Simulation summary

DFT-r2SCAN gives tetragonal Ca5Pt2Au in I4/mcm a states at Fermi level with spin-orbit coupling of 0.55 per eV per atom.

DFT-r2SCAN gives tetragonal MoCrIr6 in P4/mmm a states at Fermi level with spin-orbit coupling of 0.61 per eV per atom.

DFT-r2SCAN predicts that orthorhombic Y3Pt2Si3 in Cmcm has a states at Fermi level with spin-orbit coupling of 0.26 per eV per atom and a cohesive energy with spin-orbit coupling of 5.75 eV/atom.

DFT-r2SCAN predicts that rhombohedral Ni3Sn2As2 in R-3m has a states at Fermi level with spin-orbit coupling of 0.63 per eV per atom.

DFT-r2SCAN predicts that orthorhombic Ni4PtGa in Imma has a states at Fermi level with spin-orbit coupling of 0.90 per eV per atom.

DFT-r2SCAN predicts that monoclinic Sc2IrSi2 in C2/m has a states at Fermi level with spin-orbit coupling of 0.53 per eV per atom and a cohesive energy with spin-orbit coupling of 5.79 eV/atom.

DFT-r2SCAN predicts that monoclinic Sr2Ag3Au2 in C2/m has a states at Fermi level with spin-orbit coupling of 0.32 per eV per atom.

DFT-r2SCAN gives tetragonal Fe3Pt12Ga in P4/mmm a states at Fermi level with spin-orbit coupling of 0.72 per eV per atom.

DFT-r2SCAN predicts that monoclinic Zn2In2Sn in P2/m has a states at Fermi level with spin-orbit coupling of 0.38 per eV per atom.

DFT-r2SCAN gives ScNbPt6 in P4/mmm a states at Fermi level with spin-orbit coupling of 0.16 per eV per atom and a cohesive energy with spin-orbit coupling of 6.05 eV/atom.

DFT-r2SCAN gives tetragonal In7Bi in I4/mmm a states at Fermi level with spin-orbit coupling of 0.43 per eV per atom.

DFT-r2SCAN gives Nb2Ni2Sn in P42/mnm a states at Fermi level with spin-orbit coupling of 0.77 per eV per atom.

DFT-r2SCAN predicts that tetragonal Rh2WIn in P4/mmm has a states at Fermi level with spin-orbit coupling of 0.49 per eV per atom.

DFT-r2SCAN gives Ni5IrPt6 in Immm a states at Fermi level with spin-orbit coupling of 0.99 per eV per atom and a cohesive energy with spin-orbit coupling of 5.09 eV/atom.

r2SCAN+rVV10 predicts that monoclinic La6Sb5S in C2/m has a states at Fermi level with spin-orbit coupling of 0.23 per eV per atom.

DFT-r2SCAN predicts that A15 Ti3Hg in Pm-3n has a states at Fermi level with spin-orbit coupling of 0.83 per eV per atom.

DFT-r2SCAN gives rhombohedral BaAu2In in R-3m a states at Fermi level with spin-orbit coupling of 0.48 per eV per atom.

DFT-r2SCAN gives hexagonal Ti5Sb3P in P6_3/mcm a states at Fermi level with spin-orbit coupling of 0.70 per eV per atom.

DFT-r2SCAN predicts that Ta2NbMn9 in P1 has a states at Fermi level with spin-orbit coupling of 0.77 per eV per atom and a cohesive energy with spin-orbit coupling of 4.21 eV/atom.

DFT-r2SCAN predicts that monoclinic Pd5Pt5In2 in C2/m has a states at Fermi level with spin-orbit coupling of 0.82 per eV per atom.

DFT-r2SCAN gives monoclinic Sr2Pd6AuSb in C2/m a states at Fermi level with spin-orbit coupling of 0.37 per eV per atom.

r2SCAN+rVV10 predicts that monoclinic NiAgSb6 in C2/m has a states at Fermi level with spin-orbit coupling of 0.49 per eV per atom.

DFT-r2SCAN gives tetragonal Ir3InGa2 in P4/mmm a states at Fermi level with spin-orbit coupling of 0.28 per eV per atom.

DFT-r2SCAN gives hexagonal Ti2PtAuAl2 in P-6m2 a states at Fermi level with spin-orbit coupling of 0.43 per eV per atom.

DFT-r2SCAN predicts that orthorhombic Nb14WPt in Cmmm has a states at Fermi level with spin-orbit coupling of 0.89 per eV per atom and a cohesive energy with spin-orbit coupling of 6.47 eV/atom.

DFT-r2SCAN gives monoclinic LaYRu2Sn2 in Cm a states at Fermi level with spin-orbit coupling of 0.32 per eV per atom.

r2SCAN+rVV10 gives hexagonal BaPtTe in P6_3/mmc a states at Fermi level with spin-orbit coupling of 0.08 per eV per atom.

r2SCAN+rVV10 gives tetragonal LaBi2Sb in P4/mmm a states at Fermi level with spin-orbit coupling of 0.68 per eV per atom.

DFT-r2SCAN predicts that monoclinic Ti4Ta2Ga3C3 in C2/c has a states at Fermi level with spin-orbit coupling of 0.36 per eV per atom.

DFT-r2SCAN predicts that Fe3RhIr2 in Cmmm has a states at Fermi level with spin-orbit coupling of 0.29 per eV per atom and a cohesive energy with spin-orbit coupling of 5.51 eV/atom.

r2SCAN+rVV10 predicts that orthorhombic AgBi2SnSe5 in Cmc2_1 has a states at Fermi level with spin-orbit coupling of 0.30 per eV per atom.

DFT-r2SCAN predicts that tetragonal ZnIn2Sn in P4/mmm has a states at Fermi level with spin-orbit coupling of 0.44 per eV per atom.